Task: estimate the vdW-DF3-opt1 result for a cadmium atom occupying a silver lattice site in AgPd$_{2}$Sc (space group P4/mmm, no. 123) (1 in 8).
Answer: average DOS within approximately ±0.4 eV of the Fermi level 0.667 states/eV per atom

Task: estimate the r²SCAN+rVV10 result for Ni$_{5}$Cr$_{3}$ (space group Cmmm, no. 65) (remark: doubtful).
Answer: average DOS within approximately ±0.4 eV of the Fermi level 1.038 states/eV per atom, spin polarization around the Fermi energy 21.13 % and maximum atom-resolved spin moment 2.614 μ_B

Q: What does hybrid DFT (HSE06) give for S substituting for P in Ca2Ni4PAs3 (space group P-4m2) (1 in 4)?
A: The average DOS within approximately ±0.4 eV of the Fermi level is 0.411 states/eV per atom.

Q: What does r²SCAN+D3(BJ)-ATM give for a phosphorus atom occupying a selenium lattice site in Y$_{4}$TeSe$_{2}$ (space group R-3m, no. 166) (12.5% P)?
A: The average DOS within approximately ±0.4 eV of the Fermi level is 0.561 states/eV per atom.

Task: estimate the hybrid DFT (HSE06) result for Bi$_{2}$InSc$_{3}$O$_{4}$ (space group Amm2, no. 38).
Answer: average DOS within approximately ±0.4 eV of the Fermi level 0.115 states/eV per atom and maximum phonon frequency at Γ (simulation cell) 687.6 cm⁻¹

Q: What does vdW-DF-cx give for ZrCo3B2 (space group R-3m)?
A: The average DOS within approximately ±0.4 eV of the Fermi level is 0.564 states/eV per atom.

Q: What does DFT (r2SCAN) give for Al$_{2}$In$_{2}$NAs$_{3}$ (space group Amm2, no. 38)?
A: The average DOS within approximately ±0.4 eV of the Fermi level is 0.146 states/eV per atom.

Task: estimate the r²SCAN+SOC result for Al$_{2}$Ta$_{3}$ZrC$_{2}$ (space group P3m1, no. 156).
Answer: average DOS within approximately ±0.4 eV of the Fermi level 0.304 states/eV per atom